Calculated properties

| compound | space group | method | result |
|---|---|---|---|
| C₇H₆O₂S₅ | P2₁ | r2SCAN+rVV10 | shortest C–H bond length 1.09 Å; closest C–C contact distance 1.36 Å; shortest C–O bond length 1.39 Å; shortest C–S bond length 1.65 Å |
| Ca3MgZn3 | P21/m | r2SCAN meta-GGA | closest Zn–Zn contact distance 2.57 Å; shortest Mg–Zn bond length 2.74 Å; shortest Ca–Zn bond length 3.04 Å |
| C28H20Br2HgN8O2 | P-1 | r2SCAN+rVV10 | shortest Hg–Br bond length 2.63 Å |
| Mg3AuSn | Pmma | r2SCAN meta-GGA | shortest Mg–Au bond length 2.78 Å; shortest Mg–Sn bond length 3.11 Å |
| SrTl₂Cl₄ | P4₁22 | r2SCAN+rVV10 | shortest Sr–Cl bond length 2.85 Å; shortest Tl–Cl bond length 3.10 Å |
| NpLi₈O₆ | R3̄ | r2SCAN+U | shortest Li–O bond length 1.88 Å; shortest Np–O bond length 2.25 Å |
| Ba2ZnHfTe5 | Cmc21 | r2SCAN+rVV10 | shortest Zn–Te bond length 2.57 Å; shortest Hf–Te bond length 2.84 Å; shortest Ba–Te bond length 3.38 Å |
| Zr5Sn3Ge | P63/mcm | r2SCAN meta-GGA | shortest Zr–Ge bond length 2.72 Å; closest Zr–Zr contact distance 2.95 Å; shortest Zr–Sn bond length 2.99 Å |